First-principles data

loss of one F atom from adsorbed Al(CH3)3F to the W(110) surface, leaving Al(CH3)3* and F* / rev-vdW-DF2 (remark: this method puts whole depositions too far uphill; a pose with a barely broken bond is lower) / ΔE_rxn (species adsorbed separately) -0.17 eV
Ir in Fm-3m, Co on Ir's site at the intrinsic stacking fault on (111) / r2SCAN (remark: not checked against measurements) / ΔE_seg (site adjacent to the fault plane, nearest position, negative = segregation favored) -0.182 eV